{"formula": "Al(CH3CH(CH2)CH3)(acac) adsorbed on Al/Cu-terminated θ-CuAl2(101)", "case": "acac: acetylacetonate", "xc": "rev-vdW-DF2", "maximum Al-O bond length within the adsorbate [Å]": 1.86, "maximum C-O bond length within the adsorbate [Å]": 1.48}